First-principles data

compound, symmetry, case, functional, result
PtSiS, No. 198, temperature: 300, "Boltzmann equation in PET-MAD, on a structure that the potential relaxed and DFT didn't", "off-diagonal share of the lattice thermal conductivity at 300 K in an MLIP-based BTE calculation 0.0 %; four-phonon scattering fraction for heat-carrying phonons at 300 K (BTE, MLIP) 5 %; phonon MFP at 50% of cumulative κL at 300 K from the Boltzmann transport equation with an MLIP 227.9 nm"
Be2ThTe4, No. 66, "temperature: 300, grain: 50", "Boltzmann equation in PET-MAD, on a structure that the potential relaxed and DFT didn't", "off-diagonal share of the lattice thermal conductivity at 300 K in an MLIP-based BTE calculation 3 %; four-phonon scattering fraction for heat-carrying phonons at 300 K (BTE, MLIP) 5 %; phonon MFP at 50% of cumulative κL at 300 K from the Boltzmann transport equation with an MLIP 47.6 nm; κl,avg (grain size 50 nm, 300 K, MLIP-BTE) 1.9 W/m-K"